First-principles data

formula	space group	theory	result
monoclinic CaWO<sub>4</sub>	P2/c	r2SCAN	electrons per atom (filled shells, W 5d) 3.0; band centre from the valence band top (filled shells, W 5d) -3.89 eV; electrons per atom (filled shells, O 2p) 4.9; band centre from the valence band top (filled shells, O 2p) -2.12 eV
rhombohedral Cs<sub>2</sub>Zr(IO<sub>3</sub>)<sub>6</sub>	R-3	r2SCAN	electrons per atom (filled shells, Cs 5p) 6.0; band centre from the valence band top (filled shells, Cs 5p) -5.53 eV; electrons per atom (filled shells, Zr 4d) 1.8; band centre from the valence band top (filled shells, Zr 4d) -3.66 eV; electrons per atom (filled shells, I 5p) 2.2; band centre from the valence band top (filled shells, I 5p) -4.90 eV
orthorhombic LiBi<sub>3</sub>O<sub>4</sub>Br<sub>2</sub>	Amm2	r2SCAN	electrons per atom (filled shells, Bi 6s) 1.7; band centre from the valence band top (filled shells, Bi 6s) -8.30 eV; electrons per atom (filled shells, Bi 6p) 1.4; band centre from the valence band top (filled shells, Bi 6p) -3.30 eV; electrons per atom (filled shells, O 2p) 5.0; band centre from the valence band top (filled shells, O 2p) -2.47 eV
Mg2InAl	Pmmm	r2SCAN	electrons per atom (filled shells, In 5s) 1.4; band centre from the Fermi level (filled shells, In 5s) -5.62 eV; electrons per atom (filled shells, In 5p) 2.8; band centre from the Fermi level (filled shells, In 5p) -3.14 eV; electrons per atom (filled shells, Al 3p) 2.8; band centre from the Fermi level (filled shells, Al 3p) -2.99 eV
C2H8CaN8O6	C2/c	r2SCAN+rVV10	electrons per atom (filled shells, C 2p) 2.1; band centre from the valence band top (filled shells, C 2p) -5.54 eV; electrons per atom (filled shells, O 2p) 4.9; band centre from the valence band top (filled shells, O 2p) -3.63 eV; electrons per atom (filled shells, N 2p) 2.9; band centre from the valence band top (filled shells, N 2p) -4.55 eV
rhombohedral Sc<sub>3</sub>HfRh<sub>4</sub>	R-3m	r2SCAN	electrons per atom (filled shells, Sc 3d) 1.8; band centre from the Fermi level (filled shells, Sc 3d) -2.91 eV; electrons per atom (filled shells, Hf 5d) 2.8; band centre from the Fermi level (filled shells, Hf 5d) -3.32 eV; electrons per atom (filled shells, Rh 4d) 8.4; band centre from the Fermi level (filled shells, Rh 4d) -3.20 eV
monoclinic Ni<sub>3</sub>Sb<sub>2</sub>Se<sub>2</sub>	C2/m	r2SCAN	electrons per atom (filled shells, Se 4p) 4.5; band centre from the Fermi level (filled shells, Se 4p) -3.97 eV
monoclinic BiSbS<sub>3</sub>	C2/m	r2SCAN+rVV10	electrons per atom (filled shells, Bi 6s) 1.9; band centre from the valence band top (filled shells, Bi 6s) -10.47 eV; electrons per atom (filled shells, Bi 6p) 2.2; electrons per atom (filled shells, Sb 5s) 1.8; band centre from the valence band top (filled shells, Sb 5s) -8.76 eV; electrons per atom (filled shells, Sb 5p) 2.4
La₃CeCu₂O₈	P4mm, #99	r2SCAN+U	electrons per atom (filled shells, Ce 4f) 0.9; band centre from the Fermi level (filled shells, Ce 4f) -1.95 eV; electrons per atom (filled shells, Cu 3d) 9.4; band centre from the Fermi level (filled shells, Cu 3d) -2.72 eV; electrons per atom (filled shells, O 2p) 4.8; band centre from the Fermi level (filled shells, O 2p) -3.50 eV
PtGa2Al	Cmcm	r2SCAN	electrons per atom (filled shells, Al 3p) 1.8; band centre from the Fermi level (filled shells, Al 3p) -4.67 eV
tetragonal LaCuCl<sub>4</sub>	I4<sub>1</sub>/amd	r2SCAN+rVV10	electrons per atom (filled shells, La 5d) 1.5; electrons per atom (filled shells, La 4f) 0.2; band centre from the valence band top (filled shells, La 4f) -3.02 eV; electrons per atom (filled shells, Cu 3d) 9.8; band centre from the valence band top (filled shells, Cu 3d) -0.56 eV; electrons per atom (filled shells, Cl 3p) 5.5
tetragonal Ti<sub>4</sub>PdIn<sub>5</sub>	P4/mmm	r2SCAN	electrons per atom (filled shells, In 5p) 2.4; band centre from the Fermi level (filled shells, In 5p) -3.21 eV